Formula, Space group, Theory, Remark, Heat of formation [eV atom⁻¹]
MoTaSTe3, P3m1, r²SCAN+rVV10, doubtful: it includes the strain energy of another functional's geometry, -0.53